Calculated properties

| formula | system | functional | remark | result |
|---|---|---|---|---|
| hydroxylated wurtzite ZnO(10$\bar{1}$0) slab with surface densities of 3.0 terminal OH, 3.0 bridging OH and 3.0 H$_{2}$O per nm² | surface O atom (bonded to H and Zn, and to B of the adsorbate; donating an H bond to O; level with the adsorbate-free surface's top heavy atom) beside the adsorbed product of the step O-H* + BCl3 → O-BCl2* + HCl, areal coverage of 0.75 per square nanometer | r²SCAN+rVV10 | the product may have lower forms | bond length O-H 0.97 Å; bond length O-Zn 2.06 Å; bond length O-B (to the adsorbate) 1.48 Å; hydrogen-bond length from H to its acceptor (donated to O) 2.24 Å |
| diamond-cubic germanium | substitutional Ni, lowest formation energy configuration for each q | HSE06 | the spin is unsure; a charge isn't stable at this strain | transition level above the valence band top at -2% biaxial strain in the (001) plane in the most favourable orientation (0/-1) -0.007 eV; transition level above the valence band top at +2% biaxial strain in the (001) plane in the most favourable orientation (0/-1) -0.115 eV |
| an O vacancy near the interface of monoclinic HfO2(001) on amorphous SiO2 | 0.8 Å into the monoclinic HfO2 from interface 2, at a site bonded to 2 Hf | TASK | one site in one model; a lower state of another sort isn't counted; the same calculation in HSE06 missed its lab check | transition level above valence band of monoclinic HfO2 (+2/+1) 3.20 eV |
| a-InZnO (In:Zn = 1:1) | Zn atom (bonded to 4 O; 3.26 Å from the defect) at an O vacancy holding two H (charge 0; as two H on metals; the missing O was bonded to 3 In and 1 Zn; nearest metals Zn at 1.9 Å, In at 2.1 Å, In at 2.2 Å, In at 2.8 Å and In at 3.0 Å) | r²SCAN | not checked against measurements; a learned potential made the glass; with the core hole its sign may differ | initial-state Zn 1s binding-energy shift (relative to its element's mean in the defect-free film) 0.10 eV; initial-state Zn 1s binding-energy shift (relative to the same atom without the defect) -0.14 eV |
| fluorinated m-ZrO$_{2}$($\bar{1}$11), F areal density 18.0 × 10¹⁴ cm⁻² | reaction Zr* + 4 F* + 2 Sn(acac)2(g) → Zr vacancy + ZrF2(acac)2(g) + 2 SnF(acac)(g) at a top Zr atom (originally bonded to 6 F; already out on the surface, 6.4 Å from its lattice site), 1.33 nm² supercell with the surface rebuilt | rev-vdW-DF2//r²SCAN+rVV10 | r2SCAN+rVV10 missed its lab check on which materials etch; the last uptake includes an O atom's return to its site; the surface has many rebuilt forms, and lower ones may exist; the surface is metastable, as it has a lower form | overall reaction energy per atom removed 1.25 eV |
| gas-phase silylation MnCp2 + SiH4 → Mn(SiH3)Cp + CpH | - | ωB97X-D3(BJ) | a ground state's spin is unsure | reaction entropy at 298 K and 1 bar 34.9 J/(mol K); zero-point contribution to the reaction enthalpy 7.9 kJ/mol |
| initially bare 4H-SiC(11-20), after adsorbing 0.9 S per nm² | reaction 1/2 S2(g) → S(surface), 1.07 nm² cell | RPBE//r²SCAN+rVV10 | r2SCAN+rVV10 missed its lab check on metals | mean reaction energy (from zero up to this coverage) -1.73 eV |
| H loss from CH$_{3}$CH$_{2}$CH$_{2}$CH$_{2}$* to give CH$_{3}$CH$_{2}$CH$_{2}$CH* and H* on the Si-terminated (210) facet of HfSi (axis convention b < c < a) | - | optB88-vdW//rev-vdW-DF2 | not checked against measurements | reaction energy (each species adsorbed separately) -0.27 eV |